First-principles data

| Formula | Symmetry | System | Method | Remark | Result |
|---|---|---|---|---|---|
| stack of two antiparallel GeI2 monolayers slipping from the AbC AcB to the AbC BaC stacking sequence | - | sites lettered from the bottom, anions in capitals | optB86b-vdW | not checked against measurements; sensitive to the choice of valence shells | interlayer cohesive energy 16.46 meV/Å^2; interlayer sliding barrier 17.15 meV per unit cell; energy barrier per unit area for interlayer sliding 1.115 meV/Å^2; critical shear stress for interlayer sliding 235 MPa |
| Ta3B4 | Immm | (111) top surface, current along [1-10], single crystal with fully diffuse surfaces | r2SCAN + a Boltzmann size-effect model | not checked against measurements; its bulk resistivity comes from a calculation that missed its lab check | resistivity of a 5 nm wide square wire at 295 K 24.2 μΩ cm; resistivity of a 10 nm wide square wire at 295 K 16.6 μΩ cm; resistivity of a 20 nm wide square wire at 295 K 12.6 μΩ cm |
| hydroxylated (-111) surface of monoclinic HfO2, with 2.3 terminal and 2.3 bridging OH per nm², after 3.1 OH per nm² have been exchanged for Cl | - | one impact of a neutral 25 eV Ar atom, incident along the normal, aimed at a point 0.1 Å from the highest Hf atom, on a line that passes 1.87 Å from O at the top and 0.10 Å from Hf 1.0 Å below the top, slab at 0 K, depths below the host's highest atom, negative above it | r2SCAN molecular dynamics | the total energy wasn't well conserved; one trajectory, not a mean | kinetic energy of the substrate at t = 36.8 fs 9.20 eV; kinetic energy of the substrate at t = 47 fs 11.46 eV; kinetic energy of the substrate at t = 56 fs 10.17 eV; kinetic energy of the substrate at t = 65 fs 8.95 eV; kinetic energy of the substrate at t = 74 fs 8.18 eV; kinetic energy of the substrate at t = 114.5 fs 4.69 eV |
| the gas-phase abstraction GeH4 + CF3 → GeH3 + CHF3 | - | - | ωB97M-V//ωB97X-D3(BJ) | - | enthalpy of reaction at 298 K -90.4 kJ/mol; Gibbs free energy change for the reaction at 100 °C and 1 bar -93.2 kJ/mol; Gibbs free energy change for the reaction at 200 °C and 1 bar -93.9 kJ/mol; Gibbs free energy change for the reaction at 300 °C and 1 bar -94.5 kJ/mol; Gibbs free energy change for the reaction at 400 °C and 1 bar -95.0 kJ/mol |